First-principles data

Ba$_{2}$CuFeO$_{3}$S in P4/nmm (on the lattice of Sr2CuFeO3S) was studied in r2SCAN meta-GGA, where its magnetic moment per atom equals 0.59 μB per atom.
Co$_{4}$NiPt in P-6m2 was studied in DFT-LDA, where its density of states within about 0.2 eV of the Fermi energy equals 0.819 states/eV per atom, its degree of spin polarisation around E$_{F}$ equals -59.60 % and its highest spin magnetic moment among all atomic sites equals 1.796 Bohr magnetons.